Simulation summary

According to r2SCAN+rVV10, the (101) surface of LiMgSbO4 (Imma, orthorhombic) has a surface energy of 1.3 J/m2.

According to r2SCAN meta-GGA, the (210) surface of Suzuki-type Na6MgCl8 has a surface energy of 0.3 J/m2.

At the r2SCAN meta-GGA level, the (02-21) surface of Ca2Pd3Cu (R-3m, rhombohedral) shows a surface energy of 1.2 J/m2.

At the r2SCAN+rVV10 level, the (102) surface of NaZn2GaSe4 (I-42m, tetragonal) shows a surface energy of 0.5 J/m2.

At the r2SCAN meta-GGA level, the (100) surface of Mg3SbN (Pm-3m, cubic) shows a surface energy of 1.0 J/m2.

At the GGA-PBEsol level, the (411) surface of Ti4As3 (I-43d) shows a surface energy of 1.6 J/m2.

At the r2SCAN meta-GGA level, the (100) surface of Fe5Si2B (I4/mcm, tetragonal) shows a surface energy of 2.4 J/m2.

According to r2SCAN meta-GGA, the (001) surface of YNi5Ga7 (Imm2) (no spin) has a surface energy of 1.4 J/m2.